| Formula | Space group | Case | Functional | Remark | Result |
|---|---|---|---|---|---|
| amorphous oxide of In and Zn in the atomic ratio 1:2 | - | O atom (bonded to 3 In and 1 Zn; 2.43 Å from the defect) at an O vacancy holding two H (charge +2; as one H on metal and a hydroxyl; the missing O was bonded to 2 In and 2 Zn; nearest metals Zn at 2.0 Å, In at 2.1 Å, In at 2.6 Å, Zn at 3.0 Å and Zn at 3.0 Å) | DFT-r2SCAN | such values missed their lab check; a learned potential made the glass | quadrupole coupling C_Q of ¹⁷O 2.85 MHz; field-gradient asymmetry η 0.62 |
| an isolated pair of neutral Ne and Cu atoms | - | lowest electronic state found, positive if the Cu end is positive | scalar-relativistic r2SCAN | - | dipole moment (1 Å apart) -4.41 D; dipole moment (1.1 Å apart) -4.03 D; dipole moment (1.2 Å apart) -3.70 D; dipole moment (1.3 Å apart) -3.41 D; dipole moment (1.4 Å apart) -3.15 D; dipole moment (1.5 Å apart) -2.90 D |
| β-Si3N4 | P63/m | Rh on Si's site, in its lowest form at each charge | DFT-HSE06 | the supercell may bias an open shell's anisotropy; a doubtful electronic state; not checked against measurements | change in formation energy at a hydrostatic volume change of -1.5% (charge 0) 137 meV; change in formation energy at a hydrostatic volume change of +1.5% (charge 0) -142 meV; change in formation energy at +2% biaxial strain in the (001) plane (charge 0) -335 meV; change in formation energy at -1% strain under uniaxial stress along [100] in the most favourable orientation (charge 0) -27 meV; change in formation energy at +1% strain under uniaxial stress along [100] in the most favourable orientation (charge 0) -157 meV |
| amorphous multicomponent oxide with In, Ga and Zn cations in a mole ratio of 1:1:2 | - | Ga atom (bonded to 4 O; 3.21 Å from the defect) at interstitial H (charge -1; as H on metal; nearest metals Ga at 1.6 Å, Zn at 1.9 Å, Zn at 2.3 Å, In at 3.0 Å and Zn at 3.2 Å) | DFT-r2SCAN | not checked against measurements; a learned potential made the glass; usually not the lowest form at this charge; includes a lasting rearrangement of the glass; without the cell's charged background, about 0.2 eV higher per unit of positive charge; with the core hole its sign may differ | initial-state Ga 1s binding-energy shift (relative to its element's mean in the defect-free film) 0.03 eV; initial-state Ga 1s binding-energy shift (relative to the same atom without the defect) -0.09 eV |